Simulation summary

DD-r²SCANH gives the point defect Li(Ga) in beta-GaN (1 in every 16 substituted) (remark: doubtful) a net spin moment of the cell of 0.250 μB and a largest spin moment on one atom of 0.041 μB. r²SCAN+SOC gives the (10-10) facet of CaN2Ta [R-3m, rhombohedral] (film thickness 9.1 Å) a surface energy of 2.2 J/m2. LDA gives the (11-20) facet of F6GeSr [R-3m, rhombohedral] (film thickness 3.6 Å) an electron affinity of 3.3 eV. HSE06 predicts that the (11-20) surface of La2FePdO6 [R-3] (5.6 Å film) (remark: not the ground state) has a computed band gap of 1.1 eV. PBEsol gives a thin (11-20)-oriented layer of LaP2Sc (ca. 12 Å thick, in the ordered crystal's own setting, outermost La sites occupied by Y) a mean distance to the nearest neighbour of 2.664 Å, a height between the outermost atoms of 9.944 Å and a distance from a replaced site to the nearest atom of the rest of the film of 2.696 Å. HSE06 gives the point defect In(Sn) in AuCu4Sn [F-43m, cubic] (1 in every 4 substituted) a density of states within about 0.4 eV of the Fermi level of 0.317 states/eV per atom. N12 predicts that Ta2N [P-31m] has a density of states within about 0.2 eV of the Fermi level of 0.342 states/eV per atom. vdW-DF3-opt1 predicts that the neutral point defect In(Ru) in In2RuY6 [P-62m, hexagonal] (54-atom supercell, referenced to the pure elements) (remark: doubtful: it includes the strain energy of another functional's geometry) has a formation energy of 0.0 eV. r²SCAN predicts that BaMnP2Se8 [P-3, trigonal] has a volume of 25 Å³/atom. GAM gives Si substituting for Cu in Cu2SnTe3 [Cm] (1 in 10) (remark: doubtful: it includes the strain energy of another functional's geometry) a substitution energy of 1.6 eV. r²SCAN+rVV10 predicts that a two-dimensional structure of ordered NiTe0.5Se1.5 [R-3m, rhombohedral] (1 ML) has a work function of 4.9 eV. r²SCAN predicts that the point defect Bi(Hf) in B2BaHfO6 [R-3, rhombohedral] (1 in every 4 substituted) has a lattice constant a of 5.165 Å, a lattice constant c of 17.28 Å, a mean distance from the doped site to its 6 nearest neighbours of 2.219 Å and a change in volume per atom of 2.870 %.